Simulation summary

[rVV10] NbSO (Pm) (remark: doubtful: the cell and its end members may not have kept one structure): energy of mixing from NbO2 and NbS2 in the R3m structure = 1.227 meV/atom
[r2SCAN+D3(BJ)] Nb2S3O (Pm) (remark: doubtful: the cell and its end members may not have kept one structure): energy of mixing from NbO2 and NbS2 in the R3m structure = 5.720 meV/atom
[TM] Nb2SO3 (Pm) (remark: doubtful: it includes the strain energy of another functional's geometry): energy of mixing from NbO2 and NbS2 in the R3m structure = 23.61 meV/atom